Simulation summary

Y3NbO7 (Cmcm), +2.4% biaxial strain in the (001) plane, other dimensions held by DFT-PBEsol → calculated energy band gap 2.90 eV
Hf3Pd2Al3 (P-62m), -2% uniaxial strain along [1-100] by DFT-r2SCAN → volume per atom 18.2 Å³/atom